DFT results

GaAsO4 (P21/c)
functional: HSE
calculated smallest direct gap: 4.75 eV

VCuAgRbS4 (Ama2, No. 40)
functional: HSE
calculated smallest direct gap: 2.07 eV
calculated energy gap including spin-orbit interaction: 2.07 eV

KFeSiO4 (Cc)
functional: r²SCAN+U
calculated smallest direct gap: 3.45 eV

Hg2AgBa2CsTe2Se2F2 (Cm, No. 8)
functional: HSE
calculated smallest direct gap: 2.05 eV